First-principles data

formula	case	functional	remark	oxygen K-edge XAS onset (0.25 Mb cross-section threshold) [eV]	center of mass of the O K-edge XAS spectrum between 528 and 548 eV [eV]	location of the 1st of 3 maxima in the O K-edge absorption cross-section [eV]	energy of the 2nd of 3 peaks in the O K-edge XANES [eV]	oxygen K-edge NEXAFS peak position (3rd peak out of 3) [eV]
InGaZnO4 in the amorphous state	O atom (neighbours Ga at 1.86 Å (which has 4 O), Zn at 1.98 Å (4 O), Zn at 2.24 Å (4 O), In at 2.25 Å (5 O); 2.43 Å from the defect) at an O vacancy (charge +2; the missing O was bonded to 2 In, 1 Ga and 1 Zn; nearest metals Ga at 2.1 Å, In at 2.4 Å, Zn at 2.6 Å, In at 2.8 Å and Zn at 3.2 Å), 1 eV broadening, energies calibrated against the measured ZnO peak	LAK with a full core hole on r2SCAN geometries	such values missed their lab check; a learned potential made the glass; includes a lasting rearrangement of the glass	531.89	538.20	534.6	540.9	544.5